DFT results

- metallic rhodium (space group No. 225), [001]-oriented step edge on the (110) face, non-reconstructed (650) vicinal slab, 1 ML step height, 14.7 Å terrace width: PBEsol lowering of the step energy by relaxation (per period) 18 meV, number of missing neighbours per period (within 3.20 Å, beyond the terraces') 1, step period 3.77 Å, step height 1.33 Å